DFT results

## BaNb7O9 (001) grown on RuAs2 (101)
r2SCAN+rVV10 results
shortest nearest-neighbour distance across the interface: 2.46 Å
interface dipole: -1.28 eV

## ZnSnAs2 (100) grown on AlAs (100), coincidence cell 2
r2SCAN+rVV10 results
smallest atom-to-atom distance between the two slabs: 2.40 Å